Calculated properties

Crystal, System, Functional, Remark, Result
Cu_Al substitution at the Σ3 (111)[1-10] STGB in CsCl-type RuAl, solute coverage 3.24 atoms/nm², LAK + Landauer transport, the same calculation in r2SCAN missed its lab check on pure metals' clean boundaries; may not be converged, increase in resistance-area product over the clean boundary -0.23 fΩ m²; Sharvin-corrected specific resistance 1.30 fΩ m²; average electron reflection coefficient 64.4 %; Landauer G/A 0.4942 ×10¹⁵ S/m²
interstitial H at the Σ11 (113)[1-10] symmetric tilt grain boundary in L12 Al3Sc, solute coverage 0.9 atoms/nm², LAK + Landauer transport, the same calculation in r2SCAN missed its lab check on pure metals' clean boundaries; may not be converged, increase in resistance-area product over the clean boundary -0.25 fΩ m²; Sharvin-corrected specific resistance 1.53 fΩ m²; average electron reflection coefficient 46.6 %; Landauer G/A 0.3050 ×10¹⁵ S/m²
Σ3 (111)[1-10] symmetric tilt grain boundary of CsCl-structured NiAl with H in interstitial sites, solute coverage 7.04 atoms/nm², LAK + Landauer transport, the same calculation in r2SCAN missed its lab check on pure metals' clean boundaries; may not be converged, increase in resistance-area product over the clean boundary 0.078 fΩ m²; Sharvin-corrected specific resistance 0.796 fΩ m²; average electron reflection coefficient 46.2 %; Landauer G/A 0.5801 ×10¹⁵ S/m²
C at the asymmetric 61.9° grain boundary (1 -5 5)/(-7 -1 1) (Σ17) in bcc Mo, "lowest-lying configuration found, 2.82 solute atoms nm⁻²", LAK + Landauer transport, the same calculation in r2SCAN missed its lab check on pure metals' clean boundaries, "increase in resistance-area product over the clean boundary 0.161 fΩ m²; Sharvin-corrected specific resistance 1.19 fΩ m²; average electron reflection coefficient, incident from the (1 -5 5) grain 56.7 %; average electron reflection coefficient, incident from the (-7 -1 1) grain 59.2 %; Landauer G/A 0.4890 ×10¹⁵ S/m²"
Cl at the Σ3(111)[1-10] coherent twin boundary in fcc Cu, "substitutional at Cu site, 6.02 solute atoms/nm²", LAK + Landauer transport, the same calculation in r2SCAN missed its lab check on pure metals' clean boundaries; the solute hardly binds there; the solute's site lies off the boundary plane; the solute changed the boundary's structure; the solute may have parted the grains; may not be converged, increase in resistance-area product over the clean boundary 7.37 fΩ m²; Sharvin-corrected specific resistance 7.40 fΩ m²; average electron reflection coefficient 89.2 %; Landauer G/A 0.1206 ×10¹⁵ S/m²
Si on the Ni site at the (011) twin boundary in MnP-type NiSi, solute coverage 1.51 atoms/nm², r2SCAN + Landauer transport, this method missed its lab check on pure metals' clean boundaries; may not be converged, increase in resistance-area product over the clean boundary -0.020 fΩ m²; Sharvin-corrected specific resistance 1.82 fΩ m²; average electron reflection coefficient 50.6 %; Landauer G/A 0.2782 ×10¹⁵ S/m²
"interstitial nitrogen at an asymmetric 70° grain boundary in hexagonal close-packed ruthenium, boundary planes (10 -6 -4 1)/(8 -6 -2 -9)", "stability rank 3 (of 130 sites, from the most stable down) by ML interatomic potential, 0.99 solute atoms per nm² of area", r2SCAN + Landauer transport, this method missed its lab check on pure metals' clean boundaries, "increase in resistance-area product over the clean boundary 0.031 fΩ m²; Sharvin-corrected specific resistance 0.790 fΩ m²; average electron reflection coefficient, incident from the (10 -6 -4 1) grain 52.6 %; average electron reflection coefficient, incident from the (8 -6 -2 -9) grain 58.3 %; Landauer G/A 0.7022 ×10¹⁵ S/m²"
S at the Σ11 (113)[1-10] symmetric tilt grain boundary in fcc Rh, "interstitial, 1.19 solute atoms per nm²", r2SCAN + Landauer transport, this method missed its lab check on pure metals' clean boundaries; may not be converged, increase in resistance-area product over the clean boundary 0.039 fΩ m²; Sharvin-corrected specific resistance 0.233 fΩ m²; average electron reflection coefficient 35.5 %; Landauer G/A 1.523 ×10¹⁵ S/m²
Mn substituting for Al at the (101)[010] symmetric tilt grain boundary in θ-CuAl2, 1.08 solute atoms per nm², PBEsol + Landauer transport, the same calculation in r2SCAN missed its lab check on pure metals' clean boundaries; a lower structure of the clean boundary exists; what a magnetic solute adds depends strongly on the functional; may not be converged, increase in resistance-area product over the clean boundary 0.059 fΩ m²; Sharvin-corrected specific resistance 0.697 fΩ m²; average electron reflection coefficient 41.3 %; Landauer G/A 0.5932 ×10¹⁵ S/m²
P at the Σ3 (111)[1-10] symmetric tilt grain boundary (coherent twin) in fcc Ir, "substituting for Ir, 1.3 solute atoms per nm²", LAK + Landauer transport, the same calculation in r2SCAN missed its lab check on pure metals' clean boundaries; may not be converged, increase in resistance-area product over the clean boundary 0.118 fΩ m²; Sharvin-corrected specific resistance 0.217 fΩ m²; average electron reflection coefficient 28.8 %; Landauer G/A 1.324 ×10¹⁵ S/m²
Cl substituting for Co at the Σ9 (221)[1-10] symmetric tilt grain boundary in fluorite CoSi2, solute coverage 0.79 atoms/nm², r2SCAN + Landauer transport, this method missed its lab check on pure metals' clean boundaries; may not be converged, increase in resistance-area product over the clean boundary -0.14 fΩ m²; Sharvin-corrected specific resistance 1.84 fΩ m²; average electron reflection coefficient 59.9 %; Landauer G/A 0.3258 ×10¹⁵ S/m²
B occupying Si sites at the (131) twin plane in C54 TiSi2, "solute loading 1.37 atoms nm⁻², a the shortest axis, c the longest", PBEsol + Landauer transport, the same calculation in r2SCAN missed its lab check on pure metals' clean boundaries; may not be converged, increase in resistance-area product over the clean boundary -0.050 fΩ m²; Sharvin-corrected specific resistance 1.87 fΩ m²; average electron reflection coefficient 53.8 %; Landauer G/A 0.2875 ×10¹⁵ S/m²
substitutional Sn on the Mo site at the (112)[1-10] symmetric tilt grain boundary of C11b MoSi2, solute coverage 4.89 atoms/nm², PBEsol + Landauer transport, "the same calculation in r2SCAN missed its lab check on pure metals' clean boundaries; the solute changed the boundary's structure; may not be converged; sensitive to the cell, as the crystal has few channels", increase in resistance-area product over the clean boundary 5.7 fΩ m²; Sharvin-corrected specific resistance 19.4 fΩ m²; average electron reflection coefficient 73.7 %; Landauer G/A 0.03794 ×10¹⁵ S/m²